{"formula": "HCOOH adsorbed on the Rh(111) surface with 1.9 preadsorbed acetylacetonate ligands per nm²", "case": "1.57 nm² cell, acac: acetylacetonate", "xc": "rev-vdW-DF2", "shortest bond from adsorbate O to surface Rh [Å]": 2.23, "longest O-C bond length within the adsorbate [Å]": 1.30, "C-H bond length within the adsorbate [Å]": 1.11, "O-H bond length within the adsorbate [Å]": 1.05}